| Formula | Space group | Case | Method | Result |
|---|---|---|---|---|
| Fe2Pt5Ni3 | P4/mmm | - | EAM (force field) | lowest ω_opt(Γ) (< 0 if imaginary) 41.50 cm^-1 |
| AuGaSe2(010) surface | Pna21 | film thickness 4.3 Å | v2-sregTM | calculated smallest direct gap 2.051 eV |
| InGa5Sb6 | P-4m2 | Hg_Ga (site 3 of 3), sublattice concentration 1/10 | PBEsol | calculated highest occupied to lowest unoccupied eigenvalue gap 0.000 eV |
| ZrNiGe(10-10) surface | P63mc | film thickness 7.1 Å | HSE06 | E_vac − EF 4.63 eV |